Calculations on IrPtGeSi [No. 31] with DFT-PBEsol yield a bulk modulus of 205 GPa.

With DFT-PBEsol, we obtain for Ga5PAs3Sb [Imm2] a bulk modulus of 68 GPa.

Calculations on LaRuIn5 [P4/mmm] with PET-MAD-S 1.6 (machine-learned potential) yield a bulk modulus of 67 GPa.

Calculations on RbLiSe [No. 187] with DFT-PBEsol yield a bulk modulus of 23 GPa.

Calculations on ZrTi2N3 [No. 123] with PET-OMat-S (machine-learned potential) yield a bulk modulus of 256 GPa.

Calculations on SrCd4 [No. 139] with DFT-PBEsol yield a bulk modulus of 45 GPa.

With PET-OMat-S (machine-learned potential), we obtain for Ti4NiAu [No. 123] a bulk modulus of 134 GPa.

With DFT-PBEsol, we obtain for NbRuPtPd [No. 47] a bulk modulus of 273 GPa.

With PET-OMAD-S (machine-learned potential), we obtain for NaCaHgSb [F-43m] a bulk modulus of 34 GPa.

With PET-MAD-S 1.6+D3(BJ) (machine-learned potential), we obtain for La3Se2SF3 [No. 155] a bulk modulus of 86 GPa.

Calculations on MgSm2Y [P4mm] with DFT-HSE06 yield a bulk modulus of 20 GPa.

With DFT-PBEsol, we obtain for Ti2PtPdGa2 [No. 187] a bulk modulus of 170 GPa.

With DFT-PBEsol, we obtain for FeCoSnSi3 [No. 5] a bulk modulus of 171 GPa.

With PET-OMat-S (machine-learned potential), we obtain for CaLiAl [P-62m] (remark: doubtful: it relaxed to a cell whose proportions differ from the given one's by over 8%) a bulk modulus of 28 GPa.

Calculations on VW2N3 [No. 155] with DFT-HSE06 yield a bulk modulus of 411 GPa.

Calculations on CaMgAsH [No. 129] with DFT-PBEsol yield a bulk modulus of 46 GPa.